Simulation summary

Task: estimate the HSE result for dibasic lead sulfate (Pb3O2(SO4)) in P21/m.
Answer: calculated E_gap 3.88 eV

Q: What does GGA-PBE give for Ba6HgSn2 in P-62m?
A: The volumetric mass density is 5.24 g/cm^3, the energy above the lowest-energy combination of other phases is 70 meV/atom, the E_coh is 2.46 eV per atom and the N(E_F) is 1.25 per eV per atom.

Q: What does r²SCAN give for Sn3SeS2 in Ama2?
A: The low-frequency dielectric constant is 34.0.

Task: estimate the r²SCAN result for Co3SiP5 in Pmn21.
Answer: volumetric mass density 5.14 g/cm^3, energy above the lowest-energy combination of other phases 81 meV/atom, E_coh 4.40 eV per atom and N(E_F) 0.33 per eV per atom